{"compound": "clean ruthenium (0001) surface", "system": "reaction Hf(NMe2)4 → C8H23HfN4* + H* (by C-H scission; Hf(NMe2)4 = tetrakis(dimethylamido)hafnium) at a full inhibitor layer of ethanethiol (bound by EtSH → C2H5S* + ½ H2; 6.3 per nm²), 1.57 nm² cell, gas at 10 Pa", "method": "transition-state theory on optB88-vdW//r2SCAN+rVV10", "remark": "not checked against measurements; a product has no bond to the surface, and might desorb; assumes that the H is carried off; with estimated vibrations", "log10 of the net rate per site in s⁻¹, ignoring competing reactions (150 °C)": -29.4, "log10 of the net rate per site in s⁻¹, ignoring competing reactions (250 °C)": -25.1, "log10 of the net rate per site in s⁻¹, ignoring competing reactions (350 °C)": -22.1}
{"compound": "reaction of the HF2⁻ anion with Si(GeH3)(OH)2–GeH3 (model compound for SiGe) that cleaves the Si–Ge linkage in water", "system": "no further explicit waters, etchant at 1 mol/L, associative path", "method": "ωB97M-V/SMD//B3LYP-D4", "remark": "this method missed its lab check; with so few waters the separated reactants lie too high, so the etchant seems too reactive; ωB97M-V's barriers for Ge and SiGe are far above those from measured etch rates", "Gibbs energy barrier at 25 °C (largest rise from the reactants or any minimum reached first) [kJ/mol]": 35.3, "log10 of the Eyring rate per bond in s⁻¹ (25 °C, 1 mol/L of etchant)": 6.6, "log10 of the second-order Eyring rate constant per bond in L mol⁻¹ s⁻¹ (25 °C, dilute limit)": 7.2}
{"compound": "clean copper (111) surface", "system": "reaction HfCl4 → HfCl3* + Cl* at a full inhibitor layer of CF3COOH (bound by CF3COOH → C2O2F3* + ½ H2; 6.1 per nm²), less one molecule per cell,, 1.48 nm² cell, gas at 10 Pa", "method": "transition-state theory on optB88-vdW//r2SCAN+rVV10", "remark": "not checked against measurements; from a constrained structure, not a true saddle; the inhibitors move aside, over an unknown barrier; the top may be a constrained point on the way into the layer; with estimated vibrations", "Arrhenius activation energy of the reaction from the adsorbed state (250 °C) [eV]": 0.58, "log10 of the rate constant of the reaction from the adsorbed state in s⁻¹ (250 °C)": 8.4, "log10 of the reverse rate constant in s⁻¹ (250 °C)": 4.0, "log10 of the forward rate per site in s⁻¹, ignoring the reverse reaction (250 °C)": 2.7}
{"compound": "gas-phase dissociative ionization e⁻ + TiCl2(NEt2) → TiCl(NEt2) + Cl⁺ + 2 e⁻", "method": "ωB97M-V//ωB97X-D3(BJ)", "remark": "not checked against measurements", "thermochemical threshold energy at 0 K [eV]": 17.74}
{"compound": "amorphous InGaZnO4 surface with OH at an areal density of 6.9 nm⁻²", "system": "surface O atom (bonded to 2 H and Zn; donating an H bond to Cl, donating 2 H bonds to O; 0.2 Å below the adsorbate-free surface's top heavy atom) beside reacted ClF3 (split into ClF2O (with O from the slab, on In) and F (on In)), coverage 0.86 per nm²", "method": "PBEsol ΔSCF on r2SCAN+rVV10 geometries", "remark": "its lab check passed, but had no case like this; one small patch, and a learned potential made the glass; the surface is metastable, as it has a lower form; other products may be lower", "core-level O 1s binding energy (from the vacuum level of the adsorbate-free surface, calibrated to one measured line) [eV]": 537.92, "core-level O 1s binding-energy shift (relative to the substrate's own line) [eV]": 3.28}
{"compound": "the reaction CH2CCHCCH* → CH2CCHCC* + H* on Al/Rh-terminated RhAl(110)", "method": "harmonic transition-state theory on rev-vdW-DF2", "remark": "this method missed its lab check on barriers", "log10 of the forward rate constant in s⁻¹ (200 °C)": 2.1, "log10 of the forward rate constant in s⁻¹ (300 °C)": 4.1, "log10 of the forward rate constant in s⁻¹ (400 °C)": 5.5, "log10 of the backward rate constant in s⁻¹ (300 °C, per site at unit coverages)": 7.2, "log10 of the reaction probability per collision from the gas (300 °C)": 0.0}
{"compound": "monoclinic gallium(III) oxide", "system": "Cr dopant on a Ga site (CrGa), octahedral Ga site, neutral, 3 unpaired electrons, 1e20 defects/cm³", "method": "PBEsol (partly with r2SCAN force constants) + T-matrix and Boltzmann transport", "remark": "the same calculation in r2SCAN missed its lab check; leaves out scattering by the defect's spin or reorientation", "mean phonon-defect scattering rate from the force-constant change alone (1.5 THz) [ns⁻¹]": 0.16, "mean phonon-defect scattering rate from the force-constant change alone (2 THz) [ns⁻¹]": 0.70, "mean phonon-defect scattering rate from the force-constant change alone (3 THz) [ns⁻¹]": 2.9, "mean phonon-defect scattering rate from the force-constant change alone (4 THz) [ns⁻¹]": 15, "mean phonon-defect scattering rate from the force-constant change alone (6 THz) [ns⁻¹]": 19}
{"compound": "an isolated pair of neutral Na and S atoms", "system": "lowest electronic state found", "method": "scalar-relativistic r2SCAN", "energy of the next electron configuration found above the lowest (0.125 Å apart) [eV]": 0.86, "energy of the next electron configuration found above the lowest (0.15 Å apart) [eV]": 0.22, "energy of the next electron configuration found above the lowest (0.2 Å apart) [eV]": 0.04, "energy of the next electron configuration found above the lowest (0.25 Å apart) [eV]": 0.17, "energy of the next electron configuration found above the lowest (0.3 Å apart) [eV]": 0.38, "energy of the next electron configuration found above the lowest (0.35 Å apart) [eV]": 0.22}